First-principles data

UNCl3 in Cmcm
functional: r2SCAN+rVV10
formation energy per atom: -1.67 eV/atom